Computed values

With DFT-r2SCAN, we obtain for Cu$_2$AuLa (space group Cmcm) an average DOS within approximately ±0.4 eV of the Fermi level of 0.511 states/eV per atom. Calculations on Cr-site Mo (Mo$_\text{Cr}$) (next to 8 Au and 4 Cr) in Au$_5$Cr$_3$ (space group Cmmm) (1 in every 12 substituted) with DFT-PBEsol (remark: not the ground state; doubtful) yield an average DOS within approximately ±0.4 eV of the Fermi level of 0.790 states/eV per atom, a spin polarization near the Fermi level of 35.40 %, a net spin magnetization integrated over the cell of 40.85 Bohr magnetons and a maximum spin magnetic moment on a single atom of 3.597 Bohr magnetons. With MS-B86bl, we obtain for Bi-site Sn (Sn$_\text{Bi}$) in Bi$_2$PdZr$_6$ (space group P31m) (1 in every 6 substituted) an average DOS within approximately ±0.4 eV of the Fermi level of 0.786 states/eV per atom. Calculations on C-site Si (Si$_\text{C}$) (site 2 of 3) in TiTa$_4$C$_5$ (space group R$\bar{3}$m) (1 in every 20 substituted) with DFT-HSE06 yield an average DOS within approximately ±0.4 eV of the Fermi level of 0.246 states/eV per atom. Calculations on Mn-site Li (Li$_\text{Mn}$) in MnN (manganese mononitride) (space group I4/mmm) (1 in every 16 substituted) with DFT-PBEsol yield an average DOS within approximately ±0.4 eV of the Fermi level of 0.524 states/eV per atom, a spin polarization near the Fermi level of 1.20 %, a net spin magnetization integrated over the cell of 4.432 Bohr magnetons and a maximum spin magnetic moment on a single atom of 2.749 Bohr magnetons. Calculations on ZnPd$_6$W (space group P4/mmm) with OFR2 yield an average DOS within approximately ±0.4 eV of the Fermi level of 0.472 states/eV per atom. With DFT-r2SCAN, we obtain for C-site N (N$_\text{C}$) (site 1 of 2) in W$_4$C$_3$Si (space group P6$_3$/mmc) (N doping level: 16.7%) an average DOS within approximately ±0.4 eV of the Fermi level of 0.513 states/eV per atom. Calculations on Sn$_2$Si$_5$ (space group P1) with DFT-HSE06 yield an average DOS within approximately ±0.4 eV of the Fermi level of 0.041 states/eV per atom. Calculations on B-site P (P$_\text{B}$) in Pd$_7$B$_3$ (space group P6$_3$mc) (1 in every 12 substituted) with DFT-HSE06 yield an average DOS within approximately ±0.4 eV of the Fermi level of 0.257 states/eV per atom. Calculations on Cr substituting for Nb in WC-type NbN (space group P-6m2) (1 in 18) with DFT-PBEsol yield an average DOS within approximately ±0.4 eV of the Fermi level of 0.154 states/eV per atom. With r²SCAN+SOC, we obtain for Cs2TaBr2Cl2I2 (space group #69) (remark: doubtful: a missing or small moment may come from starting with too little spin, or none) an average DOS within approximately ±0.4 eV of the Fermi level of 0.601 states/eV per atom. With DFT-PBEsol, we obtain for Al$_{12}$V (space group Im$\bar{3}$) an average DOS within approximately ±0.4 eV of the Fermi level of 0.532 states/eV per atom, an isotropic shear modulus μ (Hill approximation) of 35.98 GPa, a Young's modulus (Voigt–Reuss–Hill average) of 95.08 GPa, an elastic tensor component C$_{11}$ of 139.7 GPa, an elastic tensor component C$_{12}$ of 63.09 GPa and an elastic tensor component C$_{44}$ of 34.50 GPa. With DFT-PBEsol, we obtain for V6IrRh (space group Pm-3) an average DOS within approximately ±0.4 eV of the Fermi level of 0.882 states/eV per atom and an energy of mixing ΔE$_{mix}$ (reference states: V$_3$Ir and V$_3$Rh, both in space group Pm$\bar{3}$n) of 0.551 meV atom⁻¹. With LAK, we obtain for PdWZr$_2$Si$_4$ (space group Pm) an average DOS within approximately ±0.4 eV of the Fermi level of 0.332 states/eV per atom. With DFT (LDA), we obtain for Mo-site Nb (Nb$_\text{Mo}$) in alpha-molybdenum diboride (space group P6/mmm) (Nb doping level: 5.56%) an average DOS within approximately ±0.4 eV of the Fermi level of 0.467 states/eV per atom. Calculations on GaZnIr$_2$ (space group Cmmm) with DFT-HSE06 yield an average DOS within approximately ±0.4 eV of the Fermi level of 0.182 states/eV per atom. With optPBE-vdW, we obtain for a neutral Zr antisite on the Ta site (Zr$_\text{Ta}$) in RhTaZr$_2$ (space group P4/mmm) (supercell of 32 atoms) an average DOS within approximately ±0.4 eV of the Fermi level of 0.928 states/eV per atom. With optB86b-vdW, we obtain for neutral interstitial Sb (Sb$_\text{i}$) in ScYSb$_2$ (space group P$\bar{3}$m1) (supercell of 36 atoms) an average DOS within approximately ±0.4 eV of the Fermi level of 0.298 states/eV per atom. Calculations on GaIn$_5$Y$_6$ (space group C2/m) with DFT-HSE06 yield an average DOS within approximately ±0.4 eV of the Fermi level of 0.436 states/eV per atom. Calculations on Pd substituting for Pt in L12 TiPt3 (space group Pm-3m) (1 in 24) with DFT-r2SCAN yield an average DOS within approximately ±0.4 eV of the Fermi level of 0.628 states/eV per atom. With r²SCAN+SOC, we obtain for Li$_4$Au (space group I4/m) an average DOS within approximately ±0.4 eV of the Fermi level of 0.318 states/eV per atom. With DFT-PBEsol, we obtain for neutral O in an interstitial position (O$_\text{i}$) in Ni$_2$Pt$_3$Fe$_7$ (space group P2/m) (supercell of 24 atoms) an average DOS within approximately ±0.4 eV of the Fermi level of 0.912 states/eV per atom, a spin polarization near the Fermi level of -21.75 %, a net spin magnetization integrated over the cell of 42.55 Bohr magnetons and a maximum spin magnetic moment on a single atom of 2.712 Bohr magnetons. Calculations on a neutral vacancy on the S sublattice (V$_\text{S}$) (site 1 of 2) in Y$_8$Ge$_3$PS$_4$ (space group R$\bar{3}$m) (supercell of 32 atoms) with DFT (LDA) yield an average DOS within approximately ±0.4 eV of the Fermi level of 0.324 states/eV per atom. With optB86b-vdW, we obtain for a neutral Cu vacancy (16-fold site) in ScCu5 (space group F-43m) (48-atom cell) (remark: doubtful: a label or description may not fit the structure that was computed) an average DOS within approximately ±0.4 eV of the Fermi level of 0.514 states/eV per atom.